With r2SCAN, we obtain for an orthorhombic Hf₀.₅Zr₀.₅O₂ MIM capacitor with (111)-oriented TiN electrodes, 5.6 added O atoms per nm² and one Hf replaced by Ti (defect density 6.3×10¹³ cm⁻², site with O coordination number 7 in orthorhombic-phase Hf₀.₅Zr₀.₅O₂, 3.0 Å from the outer plane of the electrode at interface 1) (remark: one site in one model; not checked against measurements) a formation energy at the electrode's Fermi level (against hcp Ti and hcp Hf) of 0.15 eV. Calculations on indium-site lanthanum in zinc-blende indium phosphide in F4̄3m, cubic (electrically neutral) with r2SCAN yield an on-site IFC of La (isotropic) of 8.5 eV/Å². With HSE06, we obtain for polar orthorhombic (Pca21) Hf0.5Zr0.5O2 with Al on 12.5% of the cation sites, Ce on 6.25% of the cation sites and compensating vacancies on 3.12% of the O sites (stress-free, one quasi-random Hf13Zr13Al4Ce2O62 cell) (remark: not checked against measurements; the polar phase is strongly distorted) an orientationally averaged ε_∞ of 4.43. With scalar-relativistic r²SCAN, we obtain for the argon–chromium neutral-atom pair in isolation (Ar → Cr (at rest), vs. E_lab, classical scattering on the repulsive part of V(r), lowest state found) (remark: not checked against measurements) a nuclear stopping cross-section ε_n at an incident energy of 177 eV of 287 eV Å², a nuclear stopping cross-section ε_n at an incident energy of 530 eV of 491 eV Å², a nuclear stopping cross-section ε_n at an incident energy of 1768 eV of 819 eV Å² and a nuclear stopping cross-section ε_n at an incident energy of 5305 eV of 1140 eV Å². Calculations on the reaction H2 → H* + H* (with one H going to the surface's N) on clean (100)-oriented TiN surface (A = 1.16 nm², P = 10 Pa) with transition-state theory on optB88-vdW//r²SCAN+rVV10 (remark: r2SCAN+rVV10 missed its lab check on barriers; with estimated vibrations) yield a lg(k/s⁻¹) for the reaction starting from the adsorbed state, 250 °C of 4.3. Calculations on the reaction O-H* + Ru(tmm)(CO)3 → O-Ru(CO)3(tmm·H)* (Ru(tmm)(CO)3 = tricarbonyl(trimethylenemethane)ruthenium) at a full inhibitor layer of bis(dimethylamino)dimethylsilane (bound by SiMe2(NMe2)2 + H* → SiC4H12N* + C2H7N; 1.4 per nm²) on Cu2O(100) with 5.6 bridging OH per nm² (a model of copper's native oxide) (1.43 nm² cell, gas at 10 Pa) with transition-state theory on optB88-vdW//r²SCAN+rVV10 (remark: not checked against measurements; with estimated vibrations) yield a lg(k/s⁻¹) for the reaction starting from the adsorbed state, 250 °C of -0.9. Calculations on the gas-phase ion-pair formation e⁻ + HNEtMe → CH3NHCHCH3⁺ + H⁻ + e⁻ (parent molecule: ethylmethylamine) with PBE0-D3(BJ)//ωB97X-D3(BJ) (remark: not checked against measurements) yield an E_th (thermochemical, 0 K) of 8.46 eV. Calculations on oxygen-site sulfur in monoclinic hafnia (at the O site with 3 Hf neighbors (average distance 2.08 Å), spin moment 1 μB in the +3 charge state and 0 μB in the +2 charge state) with DD-r²SCAN (remark: it has rearranged away from the named sites; one charge is never the lowest (negative U); the host also self-traps holes; such barriers missed their lab check, and real ones can be far lower) yield a Marcus-theory energy barrier to hole capture, initial charge +2 of 0.00 eV.